Simulation summary

Q: What does DFT-HSE06 give for Mo on C's site in C (space group Fd-3m) (charge +1, spin 1/2, about C2v symmetry, nucleus: C with 4 C at 1.54 to 1.56 Å, 2.94 Å from the atom with the most spin, mean of 4 alike)?
A: The principal ¹³C hyperfine value (smallest in size) is 0.00 MHz, the principal ¹³C hyperfine value (middle in size) is 0.20 MHz, the principal ¹³C hyperfine value (largest in size) is 2.44 MHz and the core-polarization part of the isotropic ¹³C hyperfine coupling is 0.06 MHz.

Q: What does DFT-HSE06 give for Mg on Si's site next to interstitial O in 4H-SiC (space group P63mc) (4H polytype, charge +1, spin 1/2, on the quasi-cubic site of Si, about C1 symmetry, nucleus: C with 3 Si at 1.86 to 1.87 Å and 1 Mg at 2.10 Å, with the most spin)?
A: The principal ¹³C hyperfine value (smallest in size) is -2.27 MHz, the principal ¹³C hyperfine value (middle in size) is -2.50 MHz, the principal ¹³C hyperfine value (largest in size) is 153 MHz and the core-polarization part of the isotropic ¹³C hyperfine coupling is -59.5 MHz.